Simulation summary

HfZrO<sub>4</sub> (Pc, no. 7), substitutional copper impurity at the hafnium site, polar orthorhombic phase, Hf and Zr in alternate (001) planes, charge -2, spin 1/2, about C1 symmetry, nucleus: Cu with 5 O at 1.99 to 2.21 Å, part of the defect and with the most spin by PBEsol on HSE06 geometries (remark: not checked against measurements) => ⁶³Cu quadrupole coupling constant C<sub>Q</sub> 92.2 MHz
amorphous Ta<sub>2</sub>O<sub>5</sub> with 4.7 OH/nm², reaction O-H* + MoO2Cl2 → O-MoO2Cl* + HCl at a full inhibitor layer of butylphosphonic acid (bound by BuPO3H2 + OH* → PC4H10O3* + H2O; 4.7 per nm²), less one molecule per cell,, at a gas pressure of 10 Pa, in a 1.27 nm² simulation cell by transition-state theory on rev-vdW-DF2//r²SCAN+rVV10 (remark: not checked against measurements; one patch of a glass that a learned potential made; the reference layer relaxed to a lower form; the slab has a lower form; with estimated vibrations) => log10 of the net rate per site in s⁻¹ at 250 °C, for this reaction in the absence of competing ones -9.7, log10 of the net rate per site in s⁻¹ at 400 °C, for this reaction in the absence of competing ones -7.8, log10 of the net rate per site in s⁻¹ at 550 °C, for this reaction in the absence of competing ones -6.4
Ru(acac)3 adsorbed on Ru(0001) precovered with 12.6 Si per nm², 1.59 nm² cell, acac: acetylacetonate by optB88-vdW//rev-vdW-DF2 (remark: the same calculation in rev-vdW-DF2 missed its lab check on clean surfaces; the surface itself rearranges; an adsorbed state may be short-lived; the layer has a lower arrangement that the search missed; the search may have missed a lower arrangement of the layer; it binds differently on the clean surface) => E<sub>ads</sub> − E<sub>ads</sub>(clean surface), positive if weaker 1.95 eV
W4 cluster on Ir(111), minimum-energy surface-parallel geometry by r²SCAN+rVV10 => minimum W–W distance within the cluster 2.53 Å, shortest adsorbate–Ir(surface) distance 2.51 Å, sum of the Bader charges of the cluster atoms 2.06 e, net Hirshfeld spin moment of the cluster 0.5 Bohr magnetons, metal–support adhesion energy of the whole cluster, with the free cluster held in its adsorbed shape (positive if bound) 16.14 eV
gaseous MoF(NH2)⁻, quartet, anion of: amidofluoromolybdenum by B2GP-PLYP-D3(BJ)//ωB97X-D3(BJ) (remark: a ground state's spin is unsure; spin-contaminated) => sextet–quartet electronic energy gap, E(sextet) − E(quartet) 0.14 eV
Ru(CH<sub>2</sub>C(CH)CH<sub>2</sub>)* → Ru* + CH<sub>2</sub>C(CH)CH<sub>2</sub>* on the Al-terminated RuAl(100) surface by r²SCAN+rVV10//rev-vdW-DF2 (remark: this method puts whole depositions too far uphill) => reaction energy for separately adsorbed reactants and products 0.25 eV
Ga-site-doped GaAs (F-43m) with 3.4×10²⁰ Sn atoms per cm³ (1.56% of that sublattice), periodic charge-neutral doping, pristine r2SCAN lattice constants, SOC not included by LAK on r²SCAN geometries (remark: not checked against measurements) => electron–dopant coupling strength (RMS matrix element × cell volume, Δk = 0.96 Å⁻¹, 0.43 eV from the CB edge) 82 eV Å³
a-InGaZnO<sub>4</sub> (cooling rate 3 K/ps), O atom (neighbours Ga at 1.86 Å (which has 5 O), In at 2.10 Å (5 O), In at 2.10 Å (5 O); 2.57 Å from the defect) at an O vacancy (charge 0; the missing O was bonded to 3 In and 1 Zn; nearest metals In at 1.4 Å, In at 2.0 Å, In at 2.7 Å, Zn at 2.7 Å and Ga at 3.1 Å) by LAK on r²SCAN geometries (remark: such values missed their lab check; a learned potential made the glass; it may ionize in a larger cell) => ¹⁷O quadrupolar coupling constant C_Q 5.23 MHz, electric field gradient asymmetry parameter 0.23